DFT results

* ZnGe2Se [R3m]: r2SCAN+rVV10 bulk modulus 68 GPa
* BePtZr [Pnma, No. 62]: DFT (r2SCAN) bulk modulus 169 GPa
* Gd₅O₁₂Sc₃ [I2₁2₁2₁, No. 24]: DFT (r2SCAN) bulk modulus 151 GPa
* double perovskite Cs2AgInF6 [Fm-3m]: DFT (r2SCAN) bulk modulus 49 GPa
* montroydite (mercury monoxide) [Pnma, No. 62]: r2SCAN+D4 bulk modulus 46 GPa [expt.: bulk modulus = 44 GPa]
* Ga11Ti2V11O48 [P1]: DFT (r2SCAN) bulk modulus 171 GPa
* Ba₂Cu₂KRb₃ [P3̄m1, No. 164]: DFT (r2SCAN) bulk modulus 7 GPa
* Cs2CdSnTe4 [I-42m]: r2SCAN+rVV10 bulk modulus 19 GPa
* YIn5As6 [Cm]: DFT (r2SCAN) bulk modulus 56 GPa
* Hf₂N₁₀Sc₇Ta [P2/m, No. 10]: DFT (r2SCAN) bulk modulus 242 GPa
* Al₃Li [I4/mmm, No. 139]: DFT (r2SCAN) bulk modulus 68 GPa
* ScZrPd6 [I4mm]: DFT (r2SCAN) bulk modulus 169 GPa
* Ga₅MgN₆ [P31m, No. 157]: DFT (r2SCAN) bulk modulus 176 GPa
* Sb₂SiTa₅ [I4/mcm, No. 140]: r2SCAN+rVV10 bulk modulus 203 GPa
* AgNi₄O₅ [C2/m, No. 12]: DFT (r2SCAN) bulk modulus 192 GPa
* O₆Re₂Ti [P3̄1m, No. 162]: DFT (r2SCAN) bulk modulus 281 GPa
* Ir₈Lu₃MgSc₄ [Pmmm, No. 47]: DFT (r2SCAN) bulk modulus 169 GPa
* Al₃As₄Ga [P6₃mc, No. 186]: r2SCAN+rVV10 bulk modulus 77 GPa
* K2LiCoH6 [Pnnm]: r2SCAN+rVV10 bulk modulus 25 GPa
* La4Sc3AlO12 [P21/c]: DFT (r2SCAN) bulk modulus 171 GPa
* Ac₅OSn₃ [P6₃/mcm, No. 193]: r2SCAN+rVV10 bulk modulus 57 GPa
* CaAl2SiS6 [Cmce]: DFT (r2SCAN) bulk modulus 36 GPa
* AcN (actinium mononitride) [P6₃mc, No. 186]: DFT (r2SCAN) bulk modulus 80 GPa
* HfO₄Sn [Pmmm, No. 47]: DFT (r2SCAN) bulk modulus 216 GPa
* O₆Pb₂TiV [I4mm, No. 107]: DFT (r2SCAN) bulk modulus 70 GPa
* ReTcV₂ [Fm3̄m, No. 225]: DFT (r2SCAN) bulk modulus 287 GPa
* CaCuNiO₄ [Pnma, No. 62]: DFT (r2SCAN) bulk modulus 181 GPa
* CrRuV₄ [Cmmm, No. 65]: DFT (r2SCAN) bulk modulus 239 GPa
* CsSn2Cl6 [Fm-3m]: r2SCAN+rVV10 bulk modulus 33 GPa
* TaVO5 [Cc]: r2SCAN+U+rVV10 bulk modulus 132 GPa
* Rb2Si4O9 [P-1]: DFT (r2SCAN) bulk modulus 19 GPa
* Cr₃Fe₂O₁₂ [P2₁/c, No. 14]: DFT (r2SCAN) bulk modulus 27 GPa